Simulation summary

[r2SCAN+rVV10 and HSE06] BaGdCl5 (C2/c): static dielectric constant = 12.4
[r2SCAN and r2SCAN+rVV10] PbC12N4H10Cl2 (P-1): static dielectric constant = 6.5
[r2SCAN and r2SCAN+rVV10] AlGeTe (R-3m): static dielectric constant = 10.2
[DFT (r2SCAN)] aluminum niobium oxide (AlNbO4) (Pbcn): static dielectric constant = 78.0 [expt.: AlNbO4 (C2/m): static permittivity = 12 (ceramic, microwave frequency)]
[r2SCAN and r2SCAN+rVV10] zinc indium sulfide (Zn3In2S6) (P3m1): static dielectric constant = 12.5
[DFT (r2SCAN)] Ag7PS6 (P213): static dielectric constant = 15.8
[DFT (r2SCAN)] CaGa2S4 (Fddd): static dielectric constant = 10.3 [expt.: static permittivity = 15 (orthorhombic)]
[DFT (r2SCAN)] Cs2Li3GaO4 (Ibam): static dielectric constant = 11.8
[DFT (r2SCAN)] Ca5TiN4F2 (Amm2): static dielectric constant = 11.7
[DFT (r2SCAN)] calcium tin oxide (CaSnO3) (Cmcm): static dielectric constant = 12.5 [expt.: CaSnO3 (Pnma): static permittivity = 14 (ceramic)]
[DFT (r2SCAN)] lithium tin sulfide (Li4SnS4) (Pnma): static dielectric constant = 10.4
[r2SCAN+U and HSE06] FeSn(PO4)2 (P21/m): static dielectric constant = 7.2
[r2SCAN+U and HSE06] CoIn2GeO6 (R3): static dielectric constant = 12.8
[DFT (r2SCAN)] calcium zinc tin oxide (Ca2ZnSnO5) (Cmc21): static dielectric constant = 12.5
[DFT (r2SCAN)] thallium copper hafnium sulfide (TlCuHfS3) (Cmcm): static dielectric constant = 35.5
[r2SCAN+U and HSE06] NaVO(PO4) (Pnma): static dielectric constant = 8.6
[r2SCAN and r2SCAN+rVV10] Cd3BeTe4 (P-43m): static dielectric constant = 10.2
[r2SCAN+rVV10 and PBEsol] Cs2Gd6N2Te7 (C2/m): static dielectric constant = 16.7
[DFT (r2SCAN)] Sm2TiO5 (Pnma): static dielectric constant = 15.7
[r2SCAN and r2SCAN+rVV10] 1T-HfS2 (P-3m1): static dielectric constant = 25.2 [expt.: static permittivity = 23.1 (in the basal plane, infrared reflectivity)]
[r2SCAN+U and HSE06] potassium barium iron oxide (KBaFeO3) (Cmce): static dielectric constant = 14.5
[r2SCAN+U and HSE06] Ba3CoTa2O9 (P-3m1): static dielectric constant = 28.3 [expt.: static permittivity = 25 (perovskite, ceramic, microwave, 7 GHz)]
[DFT (r2SCAN)] terbium gold antimonide (Tb3Au3Sb4) (I-43d): static dielectric constant = 30.4
[r2SCAN and HSE06] gadolinium bismuth oxide (GdBiO3) (R-3): static dielectric constant = 26.7
[r2SCAN+U and HSE06] Mg2FeTeO6 (P1): static dielectric constant = 10.4
[PBEsol+U] cesium manganese oxide (Cs3MnO3) (P-1): static dielectric constant = 11.1
[DFT (r2SCAN)] SrYCuSe2S (Cmcm): static dielectric constant = 14.6
[r2SCAN and r2SCAN+rVV10] Mg2Sn2As3P (C2): static dielectric constant = 11.6
[r2SCAN and HSE06] yttrium ruthenium oxide (YRuO4) (P21/c): static dielectric constant = 31.1
[DFT (r2SCAN)] Mg5Se4S (Immm): static dielectric constant = 17.4
[DFT (r2SCAN)] Li2BaSiO4 (P63cm): static dielectric constant = 12.3
[r2SCAN+rVV10 and HSE06] MnC6H2O4N2·2H2O (P-1): static dielectric constant = 4.8